Computed values

We ran r2SCAN with HSE06 band edges on a substitutional fluorine impurity at the selenium site (F_Se) in chalcopyrite CuBSe2 and found that its zero-phonon line (ZPL) for hole capture at q = 0 is 1.23 eV, its lattice relaxation energy for hole capture by the 0 charge state is 0.40 eV, its average vibrational quantum for hole capture by a center of charge 0 is 44 meV, its lower-bound Huang-Rhys factor for capture of a hole by the defect with charge 0 is 9.1, its crossing-point barrier for nonradiative multiphonon hole capture by the center in charge state 0 is 0.42 eV and its emission peak energy for radiative hole capture in charge state 0 is 0.82 eV. When Cu vacancy in LaCuOSe (P4/nmm) (in the growth that favours it most) is calculated with r2SCAN with HSE06 band edges, the defect formation energy at mid-gap is -0.88 eV. When a (001) slab of O32 Ta1 Ti15 (#115) (top layer 4 O, then Ti3Ta) is calculated with r2SCAN+U, the WF is 3.5 eV. We ran r2SCAN on a (11-20) slab of B2 Rh6 Sn5 (#189) (top layer a half layer of Sn, then 2 Sn) and found that its WF is 4.5 eV.